DFT results

crystal & space group & case & functional & work function [eV] \\
\hline
V4Ru4Ni5 & I4/m & (100) surface, 4.6 Å film & DFT (PBEsol) & 4.33 \\
Rh$_3$Zn$_2$Al & Cmmm & (010) facet, 12.6 Å thick & r2SCAN meta-GGA & 4.84 \\
Ta$_2$Co & I4/mcm & (100) facet, 12.1 Å thick & HSE06 hybrid DFT & 3.56 \\
Al$_8$Si & I4/mmm & (101) facet, 10.8 Å thick & HSE12 & 4.30 \\